Hf5Ta [P-62m]
functional: HSE06
calculated band gap: 0.00 eV

tetragonal SrFe2Se4 [I4/m], +2.4% (001) biaxial strain
functional: PBEsol+DMFT
largest lasting moment of a d shell in the paramagnet: 1.129 μB
largest instantaneous moment of a d shell: 2.104 μB
mass enhancement of the quasiparticles: 2.401

monoclinic In3Ga4SbAs6 [Cm], -2% (001) biaxial strain
functional: PBEsol
energy relative to the unstrained cell: 8.639 meV/atom
mean in-plane stress, positive in tension: -2.610 GPa

rhombohedral ScInTe2 [R-3m]
functional: MACE-MPA-0 (machine-learned potential)
volume: 31.2 Å³/atom

InAlW2O8 [P-3m1]
functional: HSE06
remark: doubtful: two programs disagree under PBEsol
extinction coefficient at 193 nm: 0.331

tetragonal EuCu4Sn2 [I4/mcm]
functional: PET-OMat-S (machine-learned potential)
volume: 18.5 Å³/atom

MnB2 [P6/mmm]
functional: LDA
remark: not the ground state
density of states within about 0.2 eV of the Fermi level: 0.328 states/eV per atom
mean Fermi velocity: 4.859 10⁵ m/s
spin polarisation near the Fermi level: -2.88 %
largest spin moment on one atom: 1.645 μB
experiment: ordered moment 2.6 μB (for Mn, 77 K)

SnPbSe2, sheet
functional: PBEsol+D3(BJ)
calculated band gap: 1.25 eV

CrTe2 [C2/m], on the lattice of VTe2
functional: PBEsol+DMFT
largest lasting moment of a d shell in the paramagnet: 2.912 μB
largest instantaneous moment of a d shell: 3.225 μB

TiCo4Al3 [P4/mmm], -1.2% biaxial strain in the (110) plane
functional: r2SCAN
density of states within about 0.2 eV of the Fermi level: 0.607 states/eV per atom
energy relative to the unstrained cell: 4.600 meV/atom
mean in-plane stress, positive in tension: -4.890 GPa

monoclinic PbZrSn2O7 [P2_1/m]
functional: sX-LDA
calculated smallest direct gap: 3.611 eV

tetragonal ZnPb4S2Se3 [I-4m2]
functional: r2SCAN
mean electron effective mass: 0.63 m_e